First-principles data

PBEsol gives BeHgCd$_2$S$_4$ (R3m) a bulk modulus of 64 GPa. PBEsol+D4 gives Hg$_3$Ga$_3$Te$_2$SeI$_3$ (P31m) a bulk modulus of 27 GPa. PBEsol gives Ba$_2$Zn$_2$O$_2$SeTe (P3m1) a bulk modulus of 52 GPa. PET-OMat-S (machine-learned potential) predicts that Mn$_2$AlSi (I4mm) has a bulk modulus of 156 GPa. PET-OMAD-S (machine-learned potential) predicts that GaB$_2$As$_2$Sb (I$\bar{4}$m2) has a bulk modulus of 94 GPa. PET-MAD-S 1.6+D3(BJ) (machine-learned potential) predicts that LiNbRhTl (F$\bar{4}$3m) has a bulk modulus of 142 GPa. HSE06 predicts that Ti$_4$TaWAl$_6$ (C2/m) has a bulk modulus of 142 GPa. PBEsol predicts that KRhO2 (P63/mmc) has a bulk modulus of 126 GPa. PET-MAD-S 1.6 (machine-learned potential) gives TiTaCSi (Pmm2) a bulk modulus of 171 GPa. AM05 gives Al$_2$Se$_5$ (I4/m) a bulk modulus of 20 GPa. SevenNet-0 (machine-learned potential) gives Be4Te3O (P-43m) a bulk modulus of 63 GPa. PET-OMAD-S (machine-learned potential) predicts that ScIn$_2$AlN$_4$ (P2/m) has a bulk modulus of 202 GPa. HSE06 predicts that MoNi$_3$Zn$_2$ (P4/mmm) has a bulk modulus of 182 GPa. PBEsol predicts that CsBe$_4$As$_3$ (P4/mmm) has a bulk modulus of 49 GPa. LDA predicts that RbCu2AgTeSe (Cm) has a bulk modulus of 21 GPa. PET-OMat-S (machine-learned potential) predicts that BaYZn3Ag (Cc) has a bulk modulus of 45 GPa. PBEsol gives BaSrCa2N8 (P2) a bulk modulus of 65 GPa. PET-OMat-S (machine-learned potential) predicts that BaGa$_4$Al$_3$ (P4/mmm) has a bulk modulus of 51 GPa. PBEsol predicts that Rh$_2$CuGe (Fm$\bar{3}$m) has a bulk modulus of 232 GPa. PBEsol predicts that Ru7Pt (Fmm2) has a bulk modulus of 342 GPa. PBEsol gives GaAl$_3$P$_3$N (Amm2) a bulk modulus of 94 GPa. PBEsol gives TiPdPt (P6$_3$/mmc) a bulk modulus of 210 GPa. PBEsol gives TiRh$_2$Zn (Pmmm) a bulk modulus of 210 GPa. PET-OMat-S (machine-learned potential) gives HfRhPtGa (I$\bar{4}$m2) a bulk modulus of 181 GPa.